Simulation summary

| Crystal | System | Functional | Remark | Core-level Ru 3d5/2 binding energy (from the Fermi level, calibrated to one measured line) [eV] | Core-level Ru 3d5/2 binding-energy shift (relative to the substrate's own line) [eV] | Initial-state part of the Ru 3d5/2 shift (relative to the substrate's own line) [eV] | Final-state (screening) part of the Ru 3d5/2 shift (relative to the substrate's own line) [eV] |
|---|---|---|---|---|---|---|---|
| Ru(0001) (clean surface) | surface Ru atom (bonded to 9 Ru, and to Si of the adsorbate; level with the adsorbate-free surface's top heavy atom) beside reacted SiCl4 (split into Cl3Si (on Ru) and Cl (on Ru)), areal coverage of 0.99 per square nanometer | r²SCAN ΔSCF on r²SCAN+rVV10 geometries | its lab check passed, but had no case like this; other products may be lower | 279.61 | -0.38 | -0.44 | 0.06 |